Simulation summary

PBE+D3(BJ) predicts that the orthorhombic ordered Na₀.₅Li₀.₅AlSe₂ (110) surface (C222₁) (13.2 Å film) has an E_vac − E_VBM of 5.46 eV.
r²SCAN+rVV10 gives a neutral native Te interstitial in 2H-MoTe₂ (P6₃/mmc) (24-atom cell) (remark: doubtful: the cells may differ in a second way, such as a distortion that only some of them made, so their differences needn't come from the stated change) a largest atomic shift in the host crystal of 2.366 Å.